DFT results

Compound, Symmetry, System, Method, Remark, Result
(101)-oriented alpha-cristobalite SiO2 with a silanol number of 4.9 OH/nm2 (all single silanols), -, "reaction Al-O-H* + InMe3 → Al-O-InMe2* + CH4 (next cycle's ligand exchange; following O-H* + AlMe3 → O-AlMe2* + CH4 and then O-AlMe2* + H2O → O-AlMe(OH)* + CH4 and then O-AlMe(OH)* + H2O → O-Al(OH)2* + CH4; the grafted Al is bonded to one O and one OH of the surface), cell area 1.63 nm²", HSE06-D3(BJ)//r²SCAN+rVV10, the reference surface relaxed to a lower form; the starting fragment isn't quite the equation's, calculated thin-slab band gap including surface states before the reaction 7.18 eV; top of the slab's occupied states referenced to vacuum before the step -8.49 eV; slab LUMO energy relative to vacuum before the reaction step -1.32 eV; calculated thin-slab band gap including surface states at the transition state 5.84 eV; calculated energy gap of the reacted thin slab including surface states once any gaseous product has left 6.28 eV; highest occupied level of the slab relative to the vacuum level after the reaction and removal of any gaseous product -7.37 eV
a-InGaO (In:Ga = 1:2), -, "O atom (bonded to 1 In and 2 Ga; 3.46 Å from the defect) at an O vacancy holding two H (charge +2; as one H on metal and a hydroxyl; the missing O was bonded to 3 Ga; nearest metals Ga at 1.8 Å, Ga at 2.3 Å, Ga at 2.7 Å, Ga at 3.0 Å and Ga at 3.0 Å)", LAK on r²SCAN geometries, such values missed their lab check; a learned potential made the glass, C_Q (e²qQ/h) of ¹⁷O 4.01 MHz
hydroxyl-covered monoclinic HfO2(001) with a bridging OH density of 7.6 × 10¹⁴ cm⁻², -, "surface Hf atom (bonded to 6 O, and to O of the adsorbate; 1.1 Å below the adsorbate-free surface's top heavy atom) beside intact adsorbed H2O2, coverage = 0.95/nm2", r²SCAN+rVV10, -, smallest bond length d(Hf–O) 1.98 Å; maximum Hf–O bond length 2.23 Å; Hf–O bond length to the adsorbate 2.37 Å
amorphous Al2O3 on amorphous InGa3Zn2O8, -, added N atom (bonded to 1 H at 1.01 Å and 3 Al at 1.81 to 1.94 Å; 0.8 Å into the amorphous Al2O3 from the interface) at an O vacancy with added NH (charge 0; 0.6 Å into the amorphous Al2O3 from the interface) in a stack, HSE06 ΔSCF, atoms' shifts narrowly missed their lab check; one small model of the interface; includes a wider rearrangement of the stack, "core-level N 1s binding energy (on a scale that puts the mean O 1s line of the amorphous Al2O3 at 531 eV, calibrated to one measured line of each element) 397.38 eV"
surface decomposition of HCN* to CH* + N* on the Al termination of NiAl(100), -, -, r²SCAN+rVV10//rev-vdW-DF2, the same calculation in rev-vdW-DF2 missed its lab check, "forward barrier E_a,fwd, referenced to the adsorbed reactant 1.37 eV; E_TS relative to the gas-phase reactant -1.20 eV"
diamond cubic elemental silicon, -, "antimony–silicon complex (Sb_Si–Si_i), spin magnetic moments of 1 and 0 μB in charge states 0 and -1, respectively", DFT-r2SCAN, "it has rearranged away from the named sites; such barriers missed their lab check, and real ones can be far lower", "classical electron capture barrier at charge 0 from the configuration coordinate diagram 0.29 eV; Marcus barrier for electron capture in charge state 0 0.21 eV; Marcus hole-capture barrier, q = -1 2.08 eV"
"aqueous cleavage of the Si-H bond of Si(OH)-H on an edge of a ten-atom cage cut from silicon and capped with H, as on a (100) face (a cluster model of silicon) by HF with H3O⁺", -, associative route in 1 M pre-associated etchant with 3 extra explicit solvent waters, ωB97M-V/C-PCM//B3LYP-D4, this method missed its lab check, "Gibbs free energy of the reactant complex relative to the separated reactants at 25 °C 25.0 kJ mol⁻¹; ΔG‡(TS1) vs. separated reactants (Si–F formation + H transfer, 25 °C) 41.8 kJ mol⁻¹; Gibbs free energy of the intermediate (adduct) relative to the separated reactants at 25 °C 47.3 kJ mol⁻¹; ΔG(TS2) vs. separated reactants (Si-H breaks, 2 H transfers, 25 °C) 87.6 kJ mol⁻¹; free energy of the product complex with respect to the isolated reactants at 25 °C -70.1 kJ mol⁻¹"
hafnium replacing one silicon atom 4.5 Å beneath the tetragonal MoSi2(110) surface terminated by molybdenum and silicon, -, -, BEEF-vdW on rescaled rev-vdW-DF2 geometries, the same calculation in rev-vdW-DF2 missed its lab check on pure metals, substitution energy of Hf for Si relative to bulk Hf and bulk Si 1.63 eV
an N dangling bond (backed by three Si) near the interface of Si3N4 on Si(111), -, "5.2 Å into the amorphous Si3N4 from interface 1, total charge 0, reaction: N-H + H′2 → N-H′ + HH′", DFT-r2SCAN, one path at one site in one model; not checked against measurements, "energy barrier from the initial state to the transition state 1.52 eV; back-reaction barrier, E_b,rev 1.52 eV; E_FS − E_IS 0.00 eV"
monoclinic diarsenic triselenide, P21/c, "bismuth on the selenium site (Bi_Se), site 4e (2 × As, mean bond length 2.45 Å)", DFT-HSE06, -, "minimum Bi–Se interatomic distance in charge state +3 2.79 Å; Bi displacement from the ideal lattice site, charge state +3 1.04 Å; minimum Bi–As interatomic distance in charge state +1 2.82 Å; Bi displacement from the ideal lattice site, charge state +1 0.69 Å; minimum Bi–As interatomic distance in charge state 0 2.76 Å; Bi displacement from the ideal lattice site, charge state 0 0.41 Å"
silicon at the Σ11 [1-10](113) symmetrical tilt grain boundary in body-centered cubic tungsten, -, "on W sites, solute coverage 3.0 atoms/nm²", PBEsol + Landauer transport, the same calculation in r2SCAN missed its lab check on pure metals' clean boundaries; the functionals differ widely on the added resistance; may not be converged, impurity-induced excess boundary resistance (resistance × area) 0.27 fΩ m²; area-specific resistance 1.51 fΩ m²; mean electron reflectivity 58.6 %; Landauer conductance per unit area 0.3885 ×10¹⁵ S/m²
adsorbate-free Mo(110), -, "band of the antisymmetric Mo-O stretch of O bonded to three Mo (the higher in wavenumber of 2 such; one mode per cell) at the reacting site after the step OMe* → O* + CH3* (earlier: OMe is adsorbed alone), 1.1 nm² surface cell", r²SCAN+rVV10, the product may have lower forms, mean length of the bonds involved in the stretch 2.040 Å; longitudinal interatomic force constant (Cartesian IFC) of the bond 8.1 eV/Å²
polar Pca2_1 Hf0.5Zr0.5O2(001) slab between the (110) faces of two molybdenum electrodes shorted together, -, "8 cation planes thick, ordered alloy, bcc Mo strained to fit the film, abrupt single-domain model, polarization counted from cubic fluorite, with Nb in place of the metal of the electrode's first plane at its top interface, polarized away from the top interface, planes counted from the interface that the polarization points away from", r²SCAN+rVV10, not checked against measurements, average Bader charge of the cations in cation plane 1 2.36 e; average Bader charge of the cations in cation plane 2 2.67 e; average Bader charge of the cations in cation plane 3 2.67 e; average Bader charge of the cations in cation plane 4 2.67 e; average Bader charge of the cations in cation plane 5 2.67 e; average Bader charge of the cations in cation plane 6 2.67 e
reaction Ni(tmeda)Cl* + AlH(CH3)2Cl* → NiH(tmeda)Cl* + Al(CH3)2Cl* on Al-terminated Ni2Al3(10-11), -, tmeda: tetramethylethylenediamine, harmonic transition-state theory on RPBE//rev-vdW-DF2, "the barrier may be far too high, as the path may not begin at the reactant's lowest pose", "lg(k_f/s⁻¹) at 200 °C, site-normalised, unit coverages -3.8; lg(k_f/s⁻¹) at 300 °C, site-normalised, unit coverages -1.2; lg(k_f/s⁻¹) at 400 °C, site-normalised, unit coverages 0.6; common logarithm of the rate constant of the back reaction in s⁻¹ per site, at 300 °C and unit coverages 1.3"
first activated complex in the rupture of the Ti-O bond of the TiO2 model cluster Ti(OH)3-OTi(OH)3 by the F⁻ anion in aqueous medium, -, "no further explicit waters, etchant at 1 mol/L, a path on which the metal first binds the new group; at this point: Ti-F forms", ωB97M-V/SMD//B3LYP-D4, -, Ti-O WBO (bond to leaving group) 0.94; intrinsic atomic orbital (IAO) charge on the Ti center 1.51 e; IAO charge on the leaving O -0.78 e; Wiberg bond order (WBO) of the forming titanium–fluorine bond 0.08
"clean Si(001)-2×1, calculated in a cell of four dimers", -, "neutral In atom on Si's site, 1.18 nm² cell", r²SCAN+rVV10, this method missed its lab check; may include the trapping of the dopant's carrier, "segregation energy from layer 9 to layer 6, negative if favorable -0.06 eV"